## ThPt2Zn4 [P42/mnm], (111)-oriented surface
r2SCAN meta-GGA results
work function: 3.67 eV

## L12 TaRh3, (211)-oriented surface
r2SCAN meta-GGA results
work function: 4.49 eV

## Ti5Al2C3 [R-3m], (01-12)-oriented surface
r2SCAN meta-GGA results
work function: 3.98 eV

## Tm2AlSi2 [Immm], (121)-oriented surface
r2SCAN meta-GGA results
work function: 3.56 eV

## RuSb [Pnma], (111)-oriented surface
r²SCAN+rVV10 results
work function: 4.53 eV

## ZrMoGe [Pnma], (112)-oriented surface
r2SCAN meta-GGA results
work function: 4.15 eV

## Fe3AlSi2 [P-3m1], (0001)-oriented surface, no spin
r2SCAN meta-GGA results
work function: 4.67 eV

## NiPdTe [Pnma], (100) surface, no spin
r2SCAN meta-GGA results
work function: 4.63 eV

## Zr3ZnN [Cmcm], (130)-oriented surface
r2SCAN meta-GGA results
work function: 3.71 eV

## low-temperature LaIr2Si2, (001)-oriented surface, another cut
r2SCAN meta-GGA results
work function: 2.27 eV

## Fe6Ga2B [Fm-3m], (110)-oriented surface
r2SCAN meta-GGA results
work function: 4.39 eV

## Hf4SiC2 [Cmcm], (130)-oriented surface
r²SCAN+rVV10 results
work function: 4.00 eV

## Ru4Al3B2 [P4/mmm], (210)-oriented surface
r2SCAN meta-GGA results
work function: 4.17 eV

## Ca4Mg3 [I4/mmm], (110)-oriented surface
r2SCAN meta-GGA results
work function: 3.12 eV

## Y4ThPd15 [P4/mmm], (113)-oriented surface
r2SCAN meta-GGA results
work function: 3.90 eV

## HfNbB4 [Immm], (102) surface
r²SCAN+rVV10 results
work function: 4.09 eV

## TaTe5 [Cmcm], (021) surface
r²SCAN+D4 results
work function: 4.46 eV

## Hf2Ta2Rh [I4/mmm], (105)-oriented surface
r2SCAN meta-GGA results
work function: 4.49 eV

## Ti2AgBe2 [P4/mbm], (111) surface
r2SCAN meta-GGA results
work function: 3.99 eV

## W2Mo3Si3 [Ibam], (110)-oriented surface
r2SCAN meta-GGA results
work function: 4.79 eV

## Zr2BN [R-3m], (01-15)-oriented surface
r2SCAN meta-GGA results
work function: 3.15 eV

## Ti3NbAl2 [P-3m1], (10-13) surface
r2SCAN meta-GGA results
work function: 4.03 eV

## TaNi3 [Pmmn], (201)-oriented surface, no spin
r2SCAN meta-GGA results
work function: 4.75 eV

## Mn2CoSn [Imm2], (010)-oriented surface
r2SCAN meta-GGA results
work function: 4.40 eV

## Nd2Nb3Si4 [P21/c], (30-2) surface
r2SCAN meta-GGA results
work function: 3.50 eV

## Y5Ge2O12 [C2/m], (11-2)-oriented surface
r2SCAN meta-GGA results
work function: 6.27 eV

## Zr3N [P6322], (11-22)-oriented surface
r2SCAN meta-GGA results
work function: 3.13 eV

## W2Mo [Fmmm], (115)-oriented surface
r2SCAN meta-GGA results
work function: 4.48 eV

## Y2InGe2 [P4/mbm], (301)-oriented surface
r2SCAN meta-GGA results
work function: 3.80 eV

## ThUC2 [R-3m], (10-17)-oriented surface
r2SCAN meta-GGA results
work function: 2.55 eV

## Y2Cu2Zn [Immm], (011)-oriented surface
r2SCAN meta-GGA results
work function: 2.89 eV

## fcc yttrium [Fm-3m], (100)-oriented surface
r²SCAN+rVV10 results
work function: 2.78 eV
expt.: Y (hcp, P63/mmc): work function = 3.1 eV (polycrystal)